Ta substituting for Co at the coincidence interface of Si-terminated CoSi2(111) with Ta-terminated WC-type TaN(0001), substituting for Co 1.4 Å from the interface plane, one solute atom per 0.86 nm², matched at 7:12 surface cells, rotated by 10.9°, TaN strained by -2.2% and -2.2% by r²SCAN (remark: not checked against measurements; an idealized interface, with no sites tried inside the TaN) -> segregation energy from its most stable form, off the lattice sites beside an empty Co site, in bulk CoSi2 (negative if bound) -1.06 eV